Calculated properties

formula; system; theory; remark; Se···Se separation between the attacked centre and the departing atom [Å]; distance between the attacked Se and the Cl of the molecule [Å]; d(Cl_molecule–H_transferred) [Å]; leaving Se–transferred H separation [Å]
GeSe2 with an amorphous structure; reaction Se-Se + HCl → Se-Cl + H-Se of one molecule with one Se-Se bond, at one 2.4 Å bond picked for a low transition state, with the attacked Se bonded to 1 Ge and 1 Se, and the leaving Se to 1 Ge and 1 Se at an angle of 94° to the bond, with the molecule beside it, before it reacts; r²SCAN+rVV10; a learned potential made the glass; 2.38; 3.37; 1.34; 3.24